{"compound": "Nb-Ir compound Nb8Ir", "space_group": "I4/mmm", "system": "(100) face, film thickness 14.5 Å", "method": "HSE06", "density of states within about 0.2 eV of the Fermi energy [states/eV per atom]": 0.759}
{"compound": "Zn-Al compound ZnAl3", "space_group": "P4/mmm", "system": "(110) face, film thickness 8.0 Å", "method": "WC", "density of states within about 0.2 eV of the Fermi energy [states/eV per atom]": 0.435}
{"compound": "Sc-Zn-Ga compound Sc3Zn2Ga", "space_group": "P4/mmm", "system": "(110) face, film thickness 9.3 Å", "method": "HSEsol", "density of states within about 0.2 eV of the Fermi energy [states/eV per atom]": 0.802}
{"compound": "Co-Ni-Cu compound Co2Ni2Cu3", "space_group": "R-3m", "system": "(0001) face, film thickness 14.3 Å", "method": "PBEsol", "density of states within about 0.2 eV of the Fermi energy [states/eV per atom]": 1.016, "spin polarization near the Fermi level [%]": -68.61, "largest on-site spin moment [μB]": 1.696}
{"compound": "rhodium cobalt selenide (Rh2CoSe6)", "space_group": "C2/m", "system": "(110) face, film thickness 14.3 Å", "method": "r²SCAN", "density of states within about 0.2 eV of the Fermi energy [states/eV per atom]": 0.413}
{"compound": "lanthanum antimonide(110)", "space_group": "P4/mmm", "system": "film thickness 14.6 Å", "method": "MGGAC", "remark": "doubtful", "density of states within about 0.2 eV of the Fermi energy [states/eV per atom]": 0.396}
{"compound": "molybdenum nickel boride (MoNiB2)", "space_group": "Pnma", "system": "(001) face, film thickness 8.9 Å", "method": "r²SCAN", "density of states within about 0.2 eV of the Fermi energy [states/eV per atom]": 0.339}
{"compound": "S2Sc6SeTe3(010)", "space_group": "C2/m", "system": "film thickness 17.4 Å", "method": "HSE12s", "density of states within about 0.2 eV of the Fermi energy [states/eV per atom]": 0.481}